DFT results

Q: What does r²SCAN+rVV10 with HSE06 band edges give for iridium at the molybdenum position (Ir_Mo) in 3R-molybdenum disulfide (R3m)?
A: The highest stable charge state is 1 e and the lowest charge state that is stable is -1 e.

Task: estimate the harmonic transition-state theory on RPBE//rev-vdW-DF2 result for the reaction BC* → B* + C* on Al/Co-terminated CoAl(110) (remark: the saddle has no imaginary mode on a rigid slab).
Answer: base-10 logarithm of the per-site reverse rate constant in s⁻¹ at 300 °C and unit coverages -1.8

Q: What does r²SCAN+rVV10//rev-vdW-DF2 give for the reaction of adsorbed H2O with adsorbed oxygen to form 2 adsorbed OH on Rh(211) carrying 7.5 preadsorbed O atoms per nm² (supercell area of 1.07 nm²) (remark: not checked against measurements; the slab's lower magnetic state isn't used)?
A: The ΔrE for separately adsorbed species is -0.85 eV.

Q: What does r²SCAN on r²SCAN+rVV10 geometries give for a surface Cu atom (bonded to H and 9 Cu; level with the adsorbate-free surface's top heavy atom; one of 2 alike) beside the adsorbed product of the step C5H5* → C5H4* + H* (earlier: Cp is adsorbed alone) on bare Cu(111) (coverage 1.14 per nm²) (remark: the product may have lower forms)?
A: The Cu Bader charge (ground state) is 0.07 e, the final-state partial charge on Cu from Bader analysis, including the charge of the core hole is 0.56 e and the full span of initial-state Cu 2p3/2 XPS shifts within the set of like atoms (highest − lowest) is 0.09 eV.